Simulation summary

## ordered Sc0.2In0.4Al0.4N (Cm)
r2SCAN meta-GGA results
volume per atom: 13 Å^3/atom

## (1 1 0) Sr2ZnPAs surface (Cmc2_1), 4.1 Å film
r2SCAN meta-GGA results
E_surf: 0.7 J/m2

## (11-20) Ti2SnN surface (R3m), 7.7 Å film
DFT (PBEsol) results
work function: 3.7 eV

## TaPbSeS (C2/m)
MACE-MPA-0 (machine-learned potential) results
volume per atom: 24 Å^3/atom

## ordered Na0.5Li1.5CO3 (P-3m1)
DFT (PBEsol) results
conduction-band effective mass: 0.82 m₀

## SrRh2Sn2 (P4/nmm), (100) surface, 6.8 Å film
optB88-vdW results
remark: doubtful: it includes the strain energy of another functional's geometry
E_surf: 0.9 J/m2

## (1 1 0) ordered Rb0.5K0.5Cl surface (Fm-3m), 8.1 Å film
r2SCAN meta-GGA results
E_surf: 0.2 J/m2

## NaCaNi4In4 (P-1)
PET-OMat-S (machine-learned potential) results
GH: 21.82 GPa
Hill-averaged Young's modulus: 58.18 GPa
ω_max(Γ) of the simulation cell: 245.8 cm⁻¹
enthalpy of mixing ΔH_mix from the C2/m end members NaNi2In2 and CaNi2In2: -0.572 meV/atom
Poisson's ratio from the Hill-averaged bulk and shear moduli: 0.333
longitudinal acoustic velocity (polycrystalline average): 3.764 km/s

## Hf2Pd2Au, film, in (001) orientation,, about 10 Å thick (on the ordered crystal's own axes), with Cu for the outermost Au
HSE06 hybrid DFT results
work function: 4.1 eV

## NiPtSi2 (Pmn2_1)
r2SCAN meta-GGA results
transverse acoustic velocity vT in polycrystalline form: 2.970 km/s
Debye temperature ΘD from the average sound velocity: 413.9 K

## 2H-ScCuO2 (P6_3/mmc), Sr replacing Sc, 1 in 8
DFT (PBEsol) results
total magnetic moment per cell: 0.998 μB
largest single-site spin moment (m_max): 0.104 μB

## La2Pt4AlGe3 (P-4m2), neutral Pt vacancy (site 2 of 3), 30-atom cell
r2SCAN meta-GGA results
remark: doubtful: the cell may not be fully relaxed
density of states within about 0.4 eV of the Fermi energy: 0.517 states/eV per atom